DFT results

DFT-LDA gives a perovskite-type BaTiO3/BaSnO3 superlattice with (110) interfaces (3 and 1 cation planes in turn, stress-free, space group Pmm2, pseudocubic axes a ≤ b) (remark: not checked against measurements) a mean polar displacement of Ti along a of 0.000 Å, a mean polar displacement of Ti along b of 0.000 Å and a mean polar displacement of Ti along c of 0.142 Å.

DFT (PBEsol) predicts that TiO2 (anatase, 16 f.u.) with Ti partially replaced by 1 In and 1 Sb (most stable configuration found, fully relaxed cell, P1 symmetry, ideal anatase axes with a ≤ b) (remark: not checked against measurements; functionals disagree on whether it's polar; includes local shifts around the defects) has a mean polar displacement of Ti along a of 0.007 Å, a mean polar displacement of Ti along b of 0.004 Å and a mean polar displacement of Ti along c of 0.003 Å.

DFT (PBEsol) predicts that a (110) superlattice of perovskite SrTiO3 and SrHfO3 (3 and 1 cation planes in turn, stress-free, space group P21, pseudocubic axes a ≤ b) (remark: not checked against measurements; omits the quantum motion that keeps real SrTiO3 non-polar) has a mean polar displacement of Ti along a of 0.000 Å, a mean polar displacement of Ti along b of 0.000 Å and a mean polar displacement of Ti along c of 0.135 Å.

r2SCAN+rVV10 predicts that rutile TiO2 with 4 P_Ti + 1 V_Ti per 16 f.u. (lowest in energy of the arrangements tried, relaxed to σij = 0, P1 space group, indexed on the ideal rutile cell with a ≤ b) (remark: not checked against measurements; the rutile cell can't hold a distortion that may lower it; undoped rutile TiO2 comes out much too soft; includes local shifts around the defects) has a mean polar displacement of Ti along a of 0.027 Å, a mean polar displacement of Ti along b of 0.002 Å and a mean polar displacement of Ti along c of 0.030 Å.